formula & space group & case & theory & remark & result \\
\hline
AgCu2BiF8 & I-4, No. 82 & neutral Va_Cu (site 1 of 2), 24-atom supercell & DFT (LDA) & doubtful & net spin moment of the cell 0.161 μB; largest spin moment on one atom 0.545 μB \\
Ba4Zn3Ge & Pmm2, No. 25 & neutral Zn_Ge, pure-element reservoirs, 32-atom supercell & DFT-HSE06 & doubtful: it includes the strain energy of another functional's geometry & defect formation energy 0.7 eV \\
Ca2Mg3La & P4/mmm, No. 123 & - & MACE-MPA-0 (machine-learned potential) & - & energy of formation -0.1 eV/atom \\
La3PSe2 & Immm & neutral La vacancy (site 1 of 2), 30-atom cell & TASK & - & density of states within about 0.4 eV of the Fermi level 0.378 states/eV per atom \\
Ru2NiAgAl6 & Amm2 & neutral Ru vacancy (next to 1 Ag, 9 Al and 4 Ru), 30-atom cell & WC & - & density of states within about 0.4 eV of the Fermi level 0.268 states/eV per atom \\
In4Ga3N7 & I-4m2, No. 119 & As_N (site 1 of 4), x_As = 7.14% & r²SCAN+SOC & - & calculated gap between filled and empty levels 0.000 eV \\
Ag3PTe4(110) slab & Pmn21, No. 31 & t_film = 11.3 Å & DFT-HSE06 & - & calculated band gap 1.4 eV \\
Cu2SnS3 & - & (010) slab, thickness t ≈ 11 Å (ordered-cell indices), Te substitution at the outermost S sites & DFT-HSE06 & doubtful & electron affinity 4.0 eV \\
NbMoSe3Te & P-3m1, No. 164 & As_Se (site 3 of 3), 1/18 substitution & optB88-vdW & doubtful: it includes the strain energy of another functional's geometry & substitution energy 1.3 eV \\
YAl3O6 & - & (100) slab, thickness t ≈ 10 Å (ordered-cell indices), In substitution at the outermost Al sites & DFT (LDA) & doubtful: the cells may differ in a second way, such as a distortion that only some of them made, so their differences needn't come from the stated change & ionization energy 5.3 eV \\
V4InC2Sb & P-6m2 & Hg substituting for In, 1 in 4 & DFT-r2SCAN & - & density of states within about 0.4 eV of the Fermi level 0.744 states/eV per atom \\
La2Au6Al(11-20) slab & P-3m1, No. 164 & t_film = 9.4 Å & HSE12 & - & work function 4.1 eV \\